Formula & Symmetry & System & Theory & Remark & Result \\
\hline
clean TiN(100) surface & - & reaction C5H4N* + H2O → pyridine + OH* at a full inhibitor layer of pyridine (bound by pyridine → C5H4N* + ½ H2; 4.5 per nm²), 1.78 nm² cell, gas at 10 Pa & transition-state theory on r2SCAN+rVV10 & this method missed its lab check on layers' densities and losses & log₁₀ of the net reaction rate per surface site (s⁻¹) at 150 °C, side reactions ignored 4.0; log₁₀ of the net reaction rate per surface site (s⁻¹) at 250 °C, side reactions ignored 4.7; log₁₀ of the net reaction rate per surface site (s⁻¹) at 350 °C, side reactions ignored 4.7; log₁₀ of the net reaction rate per surface site (s⁻¹) at 450 °C, side reactions ignored 4.6 \\
BaCu$_{4}$As$_{2}$ & R$\bar{3}$m, No. 166 & r2SCAN structure & LAK + Boltzmann transport with a constant mean free path & the same calculation in r2SCAN missed its lab check & apparent carrier concentration from the magnitude of the mean Hall coefficient at 295 K 1.02 ×10²² cm⁻³; Hall mobility μ$_{H}$ at 295 K per nanometer of mean free path 1.75 cm2/V·s \\